Computed values

scandium trialuminide (Al3Sc) [#221], L12 structure, tension along [100] at a constant pressure of 8 GPa, other stresses relaxed, stress and strain taken relative to the hydrostatic state by r2SCAN meta-GGA (remark: past the first instability in r2SCAN) -> stiffness of the softest long-wavelength acoustic mode at a tensile strain of 17.5% 7.2 GPa, stiffness of the softest long-wavelength acoustic mode at a tensile strain of 20% 11.3 GPa, stiffness of the softest long-wavelength acoustic mode at a tensile strain of 22.5% 11.3 GPa, stiffness of the softest long-wavelength acoustic mode at a tensile strain of 25% -0.1 GPa